{"formula": "α-cristobalite SiO2(101) with 4.9 single silanols per nm²", "case": "N atom (bonded to 2 C and Al; accepting an H bond from O; one of 3 alike) of intact adsorbed Al(NEt2)3, coverage 0.61 per nm²", "xc": "PBEsol ΔSCF on r2SCAN+rVV10 geometries", "remark": "not checked against measurements; at best metastable, as a reacted form is lower", "core-level N 1s binding-energy shift (relative to N bonded to 2 C and Al in gaseous Al(NEt2)3) [eV]": 0.04}
{"formula": "AlOs", "sg": "Pm-3m", "case": "free-standing (110) slab, 2.97 nm thick,, 14 atomic layers thick, [001] transport at 300 K, states projected onto atom-centered spheres", "xc": "r²SCAN", "relative contribution of atomic layer 7 from the top (aluminum and osmium) to the ballistic conductance [%]": 6.9}
{"formula": "alpha-Al2O3", "sg": "R-3c", "case": "Ca on Al's site next to Ge on Al's site, charge +2, spin 1, about C1 symmetry, nucleus: Al with 6 O at 1.80 to 2.15 Å, 5.86 Å from the atom with the most spin", "xc": "r2SCAN on HSE06 geometries", "remark": "the isotropic part lacks core polarization", "isotropic component of the aluminum-27 hyperfine interaction [MHz]": -9.38, "²⁷Al dipolar hyperfine coupling b (A∥ = a_iso + 2b) [MHz]": 0.17}
{"formula": "Ga_Si near the a-SiO2/a-InGaZnO4 interface", "case": "0.3 Å into the amorphous SiO2 from interface 2, at a site bonded to 4 O, Fermi level at the VBM of amorphous InGaZnO4, against α-Ga and Si", "xc": "HSE06", "remark": "one site in one model; a hybrid's energy for a metal is a doubtful reference; not checked against measurements", "formation energy of the +1 charge state [eV]": 4.48, "formation energy of the 0 charge state [eV]": 5.00, "formation energy of the -1 charge state [eV]": 5.87}
{"formula": "the reaction AlH(N(CH3)3)* → AlH* + N(CH3)3* on Al-terminated D023-ZrAl3(110)", "xc": "harmonic transition-state theory on RPBE//rev-vdW-DF2", "log10 of the rate constant of the forward reaction in s⁻¹ at 200 °C": 8.2, "log10 of the rate constant of the forward reaction in s⁻¹ at 300 °C": 9.1, "log10 of the rate constant of the forward reaction in s⁻¹ at 400 °C": 9.8, "log10 of the site-normalized backward rate constant in s⁻¹ at unit coverages, 300 °C": 8.1}
{"formula": "gaseous SiH3(OSiMe3)", "case": "name: (trimethylsiloxy)silane", "xc": "G0W0@ωB97X-D3(BJ)//ωB97X-D3(BJ)", "electron binding energy of occupied level 7, numbered downward from the highest with degenerate levels taken together [eV]": 14.7, "electron binding energy of occupied level 8, numbered downward from the highest with degenerate levels taken together [eV]": 14.9, "electron binding energy of occupied level 9, numbered downward from the highest with degenerate levels taken together [eV]": 16.3, "electron binding energy of occupied level 10, numbered downward from the highest with degenerate levels taken together [eV]": 18.8}
{"formula": "rutile tin dioxide", "case": "Cr on the Sn site (CrSn), charge q = 0, 2S = 2, direction-averaged", "xc": "r2SCAN + T-matrix and Boltzmann transport", "remark": "this method missed its lab check; leaves out scattering by the defect's spin or reorientation", "defect concentration nd that lowers κL by 10% at 300 K [cm^-3]": 5.1e+19, "defect concentration nd that lowers κL by 50% at 300 K [cm^-3]": 7.4e+20}
{"formula": "O interstitial in amorphous In-Ga-Zn-O (In:Ga:Zn = 4:1:1)", "case": "at a site where it rests at charge 0 as a peroxide ion, with O bonded to Ga at 2.00 Å, In at 2.26 Å, Zn at 2.30 Å, and O bonded to Zn at 1.99 Å, Ga at 2.03 Å, In at 2.28 Å", "xc": "DD-PBE0", "remark": "a learned potential made the glass; not checked against measurements, and a related check on crystals missed; one site in one model; includes a lasting rearrangement of the glass", "trap depth Ec − Et (0/2−) [eV]": 1.37, "trap level Et − Ev (0/2−) [eV]": 1.74}